Simulation summary

(110)-oriented Ru3Sc4Si surface (space group No. 123), 4.6 Å slab
functional: SG4
DOS near EF (about ±0.2 eV): 0.978 states/eV per atom

(001)-oriented Ni2PPd surface (space group No. 63), 13.0 Å slab
functional: SCAN+rVV10
DOS near EF (about ±0.2 eV): 0.532 states/eV per atom

Ag3PtZn4, thin film exposing the (110) face, approximately 8 Å thick
functional: DFT-PBEsol
DOS near EF (about ±0.2 eV): 0.345 states/eV per atom

(11-20)-oriented AlN2RuTi4 surface (space group No. 187), 4.4 Å slab
functional: r2SCAN+SOC
DOS near EF (about ±0.2 eV): 0.723 states/eV per atom

(110)-oriented AgInZr2 surface (space group No. 123), 8.8 Å slab
functional: DFT-r2SCAN
remark: doubtful
DOS near EF (about ±0.2 eV): 1.113 states/eV per atom

silver(II) triflate (space group No. 2), freestanding sheet, 1L
functional: rVV10
DOS near EF (about ±0.2 eV): 0.149 states/eV per atom

(110)-oriented HfMgNiZn surface (space group No. 216), 11.1 Å slab
functional: DFT-HSE06
DOS near EF (about ±0.2 eV): 0.363 states/eV per atom

C3Hf4N (space group No. 123)
functional: rev-vdW-DF2
DOS near EF (about ±0.2 eV): 0.173 states/eV per atom

(001)-oriented MoO6V2 surface (space group No. 136), 12.3 Å slab
functional: DFT-r2SCAN
DOS near EF (about ±0.2 eV): 0.294 states/eV per atom
electron spin polarization in an energy window around EF: 92.63 %

(110)-oriented AgIrScZr surface (space group No. 216), 4.7 Å slab
functional: DFT-HSE06
DOS near EF (about ±0.2 eV): 0.817 states/eV per atom

Ca2Ga2LaZn2 (space group No. 166)
functional: vdW-DF-cx
DOS near EF (about ±0.2 eV): 0.508 states/eV per atom

(100)-oriented AlCuNi2 surface (space group No. 139), 7.4 Å slab
functional: DFT-r2SCAN
DOS near EF (about ±0.2 eV): 0.511 states/eV per atom

(100)-oriented Ag3La4Sn surface (space group No. 139), 8.1 Å slab
functional: DFT (LDA)
DOS near EF (about ±0.2 eV): 1.079 states/eV per atom

(11-20)-oriented PdRh2Ru surface (space group No. 166), 5.4 Å slab
functional: DFT-PBEsol
DOS near EF (about ±0.2 eV): 1.538 states/eV per atom

LaIr4Ge6, (001) film, about 9 Å thick (on the ordered crystal's own axes), with Si for the outermost Ge
functional: SG4
DOS near EF (about ±0.2 eV): 0.309 states/eV per atom

(110)-oriented Ag4PdSn surface (space group No. 12), 7.6 Å slab
functional: DFT-PBEsol
DOS near EF (about ±0.2 eV): 0.344 states/eV per atom

(10-10)-oriented AuInZr surface (space group No. 189), 18.7 Å slab
functional: DFT (LDA)
DOS near EF (about ±0.2 eV): 0.718 states/eV per atom

Cu3Ge (space group I4/mmm)
functional: DFT (LDA)
DOS near EF (about ±0.2 eV): 0.266 states/eV per atom
mean magnitude of the group velocity on the Fermi surface: 8.424 10⁵ m/s

(010)-oriented AlCu4Ti2W surface (space group No. 11), 8.3 Å slab
functional: DFT-PBEsol
DOS near EF (about ±0.2 eV): 0.713 states/eV per atom

(100)-oriented CaInMg surface (space group No. 129), 8.9 Å slab
functional: DFT-r2SCAN
DOS near EF (about ±0.2 eV): 0.502 states/eV per atom

(110)-oriented AuBa3 surface (space group No. 63), 4.2 Å slab
functional: DFT-PBEsol
remark: doubtful
DOS near EF (about ±0.2 eV): 1.287 states/eV per atom

(100)-oriented CHfTi2 surface (space group No. 65), 11.4 Å slab
functional: mBEEF
DOS near EF (about ±0.2 eV): 0.949 states/eV per atom

(010)-oriented Nb2Ta surface (space group No. 65), 13.9 Å slab
functional: DFT-PBEsol
DOS near EF (about ±0.2 eV): 1.403 states/eV per atom

(100)-oriented Ga2MoNb2 surface (space group No. 127), 6.7 Å slab
functional: DFT-HSE06
DOS near EF (about ±0.2 eV): 0.600 states/eV per atom